First-principles data

crystal  symmetry  system  method  electronic DOS in a window of about ±0.2 eV centered on the Fermi energy [states/eV per atom]  spin polarization near EF [%]  largest local magnetic moment (spin contribution) [μ_B]
Rb3ReH6  Fm-3m  lattice parameters set to Cs3ReH6 values  SCAN+rVV10  0.623  -100  1.895